| Compound | Symmetry | Functional | Result |
|---|---|---|---|
| RbNdMnTe3 | Cmcm | r2SCAN+rVV10 | magnitude of the Mn spin magnetic moment with spin-orbit coupling, excluding 4f moments 4.28 μB |
| Nd6IrO12 | R-3, rhombohedral | DFT (r2SCAN) | magnitude of the Ir spin magnetic moment with spin-orbit coupling, excluding 4f moments 1.16 μB |
| Cs3Dy2US6 | C2/m, monoclinic | r2SCAN+rVV10 | magnitude of the U spin magnetic moment with spin-orbit coupling, excluding 4f moments 2.43 μB; total spin moment without the 4f contribution (with SOC) 2.90 μB per formula unit |
| Sm3IrO7 | Pm, monoclinic | DFT (r2SCAN) | magnitude of the Ir spin magnetic moment with spin-orbit coupling, excluding 4f moments 0.70 μB; total spin moment without the 4f contribution (with SOC) 0.07 μB per formula unit |
| K2Sm2PaSe6 | C2/m, monoclinic | r2SCAN+rVV10 | magnitude of the Pa spin magnetic moment with spin-orbit coupling, excluding 4f moments 0.93 μB; total spin moment without the 4f contribution (with SOC) 0.95 μB per formula unit |
| Ba2NdWO6 | C2/m, monoclinic | r2SCAN+U | magnitude of the W spin magnetic moment with spin-orbit coupling, excluding 4f moments 0.40 μB |
| Sr2SmCu2TaO8 | P4/mmm, tetragonal | r2SCAN+U | magnitude of the Cu spin magnetic moment with spin-orbit coupling, excluding 4f moments 0.66 μB |
| Cs2Dy2US6 | C2/m, monoclinic | r2SCAN+rVV10 | magnitude of the U spin magnetic moment with spin-orbit coupling, excluding 4f moments 1.80 μB |
| Tl3Sm3NpS8 | R-3m | r2SCAN+rVV10 | magnitude of the Np spin magnetic moment with spin-orbit coupling, excluding 4f moments 2.80 μB |
| Na4DyPu3S8 | R-3m, rhombohedral | DFT (r2SCAN) | magnitude of the Pu spin magnetic moment with spin-orbit coupling, excluding 4f moments 4.56 μB; total spin moment without the 4f contribution (with SOC) 14.54 μB per formula unit |